Formula, Space group, Functional, Remark, YLuO3–YAlO3 mixing energy (P3m1 endmembers as reference) [meV atom⁻¹]
AlLu2Y3O9, P31m, DFT-r2SCAN, doubtful: the cell and its end members may not have kept one structure, -74.93